With HSE, we obtain for a near-interface Si vacancy, SiO2 on relaxed (001) Si0.75Ge0.25 (7.9 Å deep in Si0.75Ge0.25 from interface 1, site coordinated by 1 Ge and 3 Si) (remark: one site in one model; one charge is only metastable; this method missed its lab check) a vertical CTL from q = +1 to q = 0 with respect to the Si0.75Ge0.25 VBM of 0.22 eV, a Franck-Condon shift in the final state of the +1 → 0 charge transition of 0.26 eV, a vertical CTL from q = 0 to q = +1 with respect to the Si0.75Ge0.25 VBM of -0.33 eV, a Franck-Condon shift in the final state of the 0 → +1 charge transition of 0.28 eV and a 1D configuration coordinate offset ΔQ, charge states +1/0 of 7.8 amu^½ Å.